{"formula": "gaseous AlMe2(vinyl)", "case": "name: dimethyl(vinyl)aluminium", "xc": "G0W0@ωB97X-D3(BJ)//ωB97X-D3(BJ)", "remark": "not checked against measurements", "electron binding energy of occupied level 2, numbered downward from the highest with degenerate levels taken together [eV]": 10.2, "electron binding energy of occupied level 3, numbered downward from the highest with degenerate levels taken together [eV]": 12.8, "electron binding energy of occupied level 4, numbered downward from the highest with degenerate levels taken together [eV]": 13.7, "electron binding energy of occupied level 5, numbered downward from the highest with degenerate levels taken together [eV]": 14.1, "electron binding energy of occupied level 6, numbered downward from the highest with degenerate levels taken together [eV]": 15.6, "electron binding energy of occupied level 7, numbered downward from the highest with degenerate levels taken together [eV]": 18.6}